Crystal, Symmetry, Theory, Result
ScAs3O9, Cc, r2SCAN meta-GGA, mean atoms-in-molecules (AIM) charge on Sc 2.22 e; mean atoms-in-molecules (AIM) charge on As 2.88 e; mean atoms-in-molecules (AIM) charge on O -1.21 e
Re6RhPt, "P-6m2, #187", r2SCAN meta-GGA, mean atoms-in-molecules (AIM) charge on Re 0.25 e; mean atoms-in-molecules (AIM) charge on Rh -0.55 e; mean atoms-in-molecules (AIM) charge on Pt -0.96 e
Ag3AmSe3, "R-3, #148", r2SCAN meta-GGA, mean atoms-in-molecules (AIM) charge on Ag 0.29 e; mean atoms-in-molecules (AIM) charge on Am 1.57 e; mean atoms-in-molecules (AIM) charge on Se -0.81 e
C11H11BrS3Si, "P-1, #2", r2SCAN+rVV10, mean atoms-in-molecules (AIM) charge on Si 2.94 e; mean atoms-in-molecules (AIM) charge on C -0.39 e; mean atoms-in-molecules (AIM) charge on H 0.04 e; mean atoms-in-molecules (AIM) charge on S 0.32 e; mean atoms-in-molecules (AIM) charge on Br -0.07 e
ordered LaGe0.5Si1.5, "Fmmm, #69", r2SCAN meta-GGA, mean atoms-in-molecules (AIM) charge on La 1.44 e; mean atoms-in-molecules (AIM) charge on Ge -0.87 e; mean atoms-in-molecules (AIM) charge on Si -0.67 e
Ti2Nb4C3Sb3, "C2/c, #15", r2SCAN meta-GGA, mean atoms-in-molecules (AIM) charge on Ti 1.50 e; mean atoms-in-molecules (AIM) charge on Nb 1.34 e; mean atoms-in-molecules (AIM) charge on C -1.94 e; mean atoms-in-molecules (AIM) charge on Sb -0.85 e
V3Fe4, "R-3, #148", r2SCAN meta-GGA, mean atoms-in-molecules (AIM) charge on V 0.81 e; mean atoms-in-molecules (AIM) charge on Fe -0.61 e
Zr8NS2, "C2/m, #12", r2SCAN meta-GGA, mean atoms-in-molecules (AIM) charge on Zr 0.67 e; mean atoms-in-molecules (AIM) charge on N -1.96 e; mean atoms-in-molecules (AIM) charge on S -1.68 e
RbAgAc2F8, "Pmmm, #47", r2SCAN meta-GGA, mean atoms-in-molecules (AIM) charge on Rb 0.90 e; mean atoms-in-molecules (AIM) charge on Ag 0.81 e; mean atoms-in-molecules (AIM) charge on Ac 2.48 e; mean atoms-in-molecules (AIM) charge on F -0.83 e
C9H12Cl2N4, "P-1, #2", r2SCAN+rVV10, mean atoms-in-molecules (AIM) charge on C 0.45 e; mean atoms-in-molecules (AIM) charge on H 0.18 e; mean atoms-in-molecules (AIM) charge on N -1.29 e; mean atoms-in-molecules (AIM) charge on Cl -0.50 e
RbPuSnS3, P21/m, r2SCAN+rVV10, mean atoms-in-molecules (AIM) charge on Rb 0.83 e; mean atoms-in-molecules (AIM) charge on Pu 1.81 e; mean atoms-in-molecules (AIM) charge on Sn 0.87 e; mean atoms-in-molecules (AIM) charge on S -1.17 e
Rh2PtCu, I-4m2, r2SCAN meta-GGA, mean atoms-in-molecules (AIM) charge on Rh 0.04 e; mean atoms-in-molecules (AIM) charge on Pt -0.41 e; mean atoms-in-molecules (AIM) charge on Cu 0.32 e
Mg2Rh, "Cmcm, #63", r2SCAN meta-GGA, mean atoms-in-molecules (AIM) charge on Mg 1.50 e; mean atoms-in-molecules (AIM) charge on Rh -3.00 e
HfV2, "I4/mmm, #139", r2SCAN meta-GGA, mean atoms-in-molecules (AIM) charge on Hf 0.55 e; mean atoms-in-molecules (AIM) charge on V -0.27 e
MnNiRhSn, I-4m2, r2SCAN meta-GGA, mean atoms-in-molecules (AIM) charge on Mn 0.76 e; mean atoms-in-molecules (AIM) charge on Ni -0.26 e; mean atoms-in-molecules (AIM) charge on Rh -0.93 e; mean atoms-in-molecules (AIM) charge on Sn 0.43 e
Sr3Zn2Si2, C2/m, r2SCAN meta-GGA, mean atoms-in-molecules (AIM) charge on Sr 1.32 e; mean atoms-in-molecules (AIM) charge on Zn -0.59 e; mean atoms-in-molecules (AIM) charge on Si -1.40 e